Simulation summary

The (110) surface of Li2SiO3 in Cmc21 (9.3 Å film) was studied in PBE0@PBE, where its calculated direct band gap equals 6.590 eV.

Within r²SCAN+rVV10, the (110) face of Al2SbBi in I-42d (17.7 Å film) is found to have a calculated direct band gap of 1.230 eV.